DFT results

1. ZrSiC$_{2}$(10$\bar{1}$0) surface (P6$_{3}$mc), film 5.7 angstroms in thickness: PBEsol CBM depth below vacuum 2.96 eV
2. 3R-WS$_{2}$ (R3m), 2D sheet, 3 ML: LDA (remark: doubtful) CBM depth below vacuum 3.96 eV